Calculated properties

With harmonic transition-state theory on RPBE//rev-vdW-DF2, we obtain for H atom transfer from adsorbed CH3N(CH3)CH2CH2NCH3 to the Al-terminated NiAl(100) surface, leaving CH3N(CH3)CH2CHNCH3* a log10(k_f/s⁻¹) at 200 °C of 5.5, a log10(k_f/s⁻¹) at 300 °C of 6.9, a log10(k_f/s⁻¹) at 400 °C of 7.9 and a base-10 logarithm of the per-site reverse rate constant in s⁻¹ at 300 °C and unit coverages of 1.0.